First-principles data

| Crystal | Space group | Theory | Result |
|---|---|---|---|
| GaIn2Sc3N6 | P3m1, no. 156 | PBEsol | elastic constant C13 111.6 GPa; elastic constant C33 165.9 GPa; elastic constant C44 50.30 GPa; Poisson's ratio (Hill average) 0.347; longitudinal speed of sound in a polycrystal 6.415 km/s; transverse speed of sound in a polycrystal 3.102 km/s |
| AlB4P4Sb | I-4, no. 82 | PBEsol | elastic constant C13 82.80 GPa; elastic constant C33 242.4 GPa; elastic constant C44 124.5 GPa; Poisson's ratio (Hill average) 0.193; Vickers hardness (empirical estimate) 15.57 GPa; longitudinal speed of sound in a polycrystal 8.573 km/s |
| Cd2SnSiN4 | I-4 | r2SCAN | elastic constant C13 134.4 GPa; elastic constant C33 190.5 GPa; elastic constant C44 99.64 GPa; Poisson's ratio (Hill average) 0.312; longitudinal speed of sound in a polycrystal 6.179 km/s; transverse speed of sound in a polycrystal 3.231 km/s |
| MgPtCu2 | P4/mmm | PBEsol | elastic constant C13 123.9 GPa; elastic constant C33 207.4 GPa; elastic constant C44 99.24 GPa; Drude plasma energy (mean over directions) 5.888 eV; Drude plasma energy (in the basal plane) 6.299 eV; Drude plasma energy (along c) 4.966 eV |